First-principles data

## trigonal LiInZrBr6 (P-31c)
r2SCAN+rVV10 results
CBM effective mass: 1.30 m₀

## monoclinic Hf3TeBr7 (Cm)
r2SCAN+rVV10 results
CBM effective mass: 2.70 m₀

## orthorhombic BPSe4 (I222)
r2SCAN+rVV10 results
CBM effective mass: 0.81 m₀

## cubic Rb2MnSnCl6 (Fm-3m)
r2SCAN+U+rVV10 results
CBM effective mass: 0.55 m₀

## Rb3Ac2NpS6 (C2/m)
r2SCAN+rVV10 results
CBM effective mass: 0.63 m₀

## vacancy-ordered double perovskite Cs2HfBr6 (Fm-3m)
r2SCAN+rVV10 results
CBM effective mass: 1.80 m₀

## monoclinic Na2Cr2TiSe6 (C2/m)
r2SCAN results
CBM effective mass: 2.00 m₀

## monoclinic Mg2ZnO3 (Cc)
r2SCAN results
CBM effective mass: 0.34 m₀

## triclinic TlHIF7 (P-1)
r2SCAN results
CBM effective mass: 3.30 m₀

## triclinic C10H14Cl2N4OZn (P-1)
r2SCAN+rVV10 results
CBM effective mass: 13.00 m₀

## orthorhombic BiVO4 (Cmcm)
r2SCAN results
CBM effective mass: 1.10 m₀

## Bi3AlSb2O11 (Pc)
r2SCAN results
CBM effective mass: 2.90 m₀

## tetragonal Mn2HfS4 (P4122)
r2SCAN results
CBM effective mass: 0.41 m₀

## trigonal Ac3Al2CrO9 (P-3m1)
r2SCAN+U results
CBM effective mass: 2.40 m₀

## monoclinic RaSrCrAmO6 (C2/c)
r2SCAN+U results
CBM effective mass: 2.40 m₀

## C12H12CdI2N2 (C2/c)
r2SCAN+rVV10 results
CBM effective mass: 1.10 m₀